{"compound": "orthorhombic W3ReS4Se4", "space_group": "Pmm2", "system": "neutral S vacancy defect (VS) (next to 1 Re and 2 W), 24-atom cell", "method": "r2SCAN+rVV10", "remark": "doubtful: the average over energy may be far from the value at the Fermi level itself, and can even change the other way", "density of states within about 0.4 eV of the Fermi energy [states/eV per atom]": 0.162}
{"compound": "Cu11Al", "space_group": "P-62m", "system": "Pd substituting for Cu (site 4 of 4), 1 in 33", "method": "DFT (PBEsol)", "remark": "doubtful", "density of states within about 0.4 eV of the Fermi energy [states/eV per atom]": 0.304}
{"compound": "tetragonal CaAgAl6", "space_group": "P4/mmm", "method": "DFT (PBEsol)", "density of states within about 0.4 eV of the Fermi energy [states/eV per atom]": 0.267}
{"compound": "orthorhombic TaWIr3Co3", "space_group": "Amm2", "method": "HSE06 hybrid DFT", "density of states within about 0.4 eV of the Fermi energy [states/eV per atom]": 0.259, "spin polarization ratio near the Fermi energy [%]": 3.58, "maximum local spin moment [μB]": 1.758}
{"compound": "orthorhombic dicalcium cuprate", "space_group": "Immm", "method": "MS0", "density of states within about 0.4 eV of the Fermi energy [states/eV per atom]": 0.122}
{"compound": "mitrofanovite Pt3Te4", "system": "Se incorporated on the Te sublattice (SeTe) (site 2 of 2), 1 in 16", "method": "rVV10", "density of states within about 0.4 eV of the Fermi energy [states/eV per atom]": 0.373}
{"compound": "SbVO4", "space_group": "I41md", "method": "DFT (PBEsol)", "remark": "doubtful: the moment doesn't fit the electron count, so bands are partly filled on this k-mesh", "density of states within about 0.4 eV of the Fermi energy [states/eV per atom]": 0.314, "spin polarization ratio near the Fermi energy [%]": 72.63, "maximum local spin moment [μB]": 1.476}
{"compound": "trigonal Ba3ScNb2O9", "space_group": "P-3m1", "method": "r2SCAN meta-GGA", "density of states within about 0.4 eV of the Fermi energy [states/eV per atom]": 0.211}
{"compound": "trigonal Ba3LaFe2O9", "space_group": "P-3m1", "method": "N12", "density of states within about 0.4 eV of the Fermi energy [states/eV per atom]": 0.288, "spin polarization ratio near the Fermi energy [%]": -91.99, "maximum local spin moment [μB]": 1.894}
{"compound": "tetragonal CaPtGa6", "space_group": "P4/mmm", "system": "Pd incorporated on the Pt sublattice (PdPt), 1 in 4", "method": "r2SCAN+SOC", "density of states within about 0.4 eV of the Fermi energy [states/eV per atom]": 0.267}
{"compound": "monoclinic Hf2Pt3Se5Te5", "space_group": "Cm", "system": "Cl incorporated on the Se sublattice (ClSe) (site 1 of 5), 1 in 10", "method": "TM", "density of states within about 0.4 eV of the Fermi energy [states/eV per atom]": 0.235}
{"compound": "tetragonal Hf4MoWSi4", "space_group": "P4/m", "method": "DFT-LDA", "density of states within about 0.4 eV of the Fermi energy [states/eV per atom]": 0.361}
{"compound": "trigonal HfPt4Se10", "space_group": "P-3m1", "method": "r2SCAN meta-GGA", "density of states within about 0.4 eV of the Fermi energy [states/eV per atom]": 0.165}
{"compound": "tetragonal Hf3Si2", "space_group": "P4/mbm", "system": "Rh incorporated on the Si sublattice (RhSi), 1 in 12", "method": "DFT-LDA", "density of states within about 0.4 eV of the Fermi energy [states/eV per atom]": 0.724}
{"compound": "tetragonal MoIrCo3Ni3", "space_group": "P-4m2", "system": "neutral Mo vacancy defect (VMo), 32-atom cell", "method": "DFT (PBEsol)", "density of states within about 0.4 eV of the Fermi energy [states/eV per atom]": 1.365, "spin polarization ratio near the Fermi energy [%]": -15.46, "net spin magnetization integrated over the cell [μB]": 16.42, "maximum local spin moment [μB]": 1.369}
{"compound": "trigonal CoNi2Cu2", "space_group": "P-3m1", "system": "Pd incorporated on the Co sublattice (PdCo), 1 in 7", "method": "HSEsol", "remark": "doubtful: the cells may be in different spin or electronic states, so their differences needn't come from the stated change", "density of states within about 0.4 eV of the Fermi energy [states/eV per atom]": 0.275, "spin polarization ratio near the Fermi energy [%]": -24.15, "net spin magnetization integrated over the cell [μB]": 24.02, "maximum local spin moment [μB]": 2.160}